HSE06-D3(BJ)//r2SCAN+rVV10 with a ωB97M-V cluster correction gives the etch step (*O)2(*S)SiF + HF(g) + HF(g) → (*O)2SiF2 + *SH + HF(g) (HF breaking the Si-S back bond, with a second HF as the proton's relay; S in place of one of the site's O neighbours) on α-cristobalite SiO2(101) with 4.9 single silanols per nm² (1.63 nm² cell) (remark: not checked against measurements) a total binding energy of the two coadsorbed reactants relative to the free molecules and surface (negative if bound) of -1.08 eV, a net energy change from isolated reactants to isolated products of -0.11 eV, a ΔE (separated reactants → adsorbed products) of -0.33 eV and an E_des of the gaseous product of 0.22 eV. HSE06-D3(BJ)//r2SCAN+rVV10 gives the etch step (*Si)Si(OH)3 + H2O(g) + H2O(g) → *SiH + H2O(g) + Si(OH)4(g) (H2O breaking the last Si-Si back bond, with a second H2O as the proton's relay; once the site has reacted with 2 H2O) on Si(111):H (1 H per top Si) (lateral cell size: 1.15 nm²) (remark: not checked against measurements) a total binding energy of the two coadsorbed reactants relative to the free molecules and surface (negative if bound) of -0.99 eV. HSE06-D3(BJ)//r2SCAN+rVV10 predicts that the etch step (*N)2SiF2 + HF(g) + MeOH(g) → (*N)SiF3 + *NH + CH3OH(g) (HF breaking the Si-N back bond, with MeOH as the proton's relay; once the site has reacted with 1 HF; the site also has a dative bond to *NH2) on β-Si₃N₄(0001) with 6.0 × 10¹⁴ NH₂/cm² and 6.0 × 10¹⁴ NH/cm² (lateral cell size: 1.50 nm²) (remark: not checked against measurements; a lower adsorbed state, with the proton already passed, may exist) has a total binding energy of the two coadsorbed reactants relative to the free molecules and surface (negative if bound) of -1.24 eV.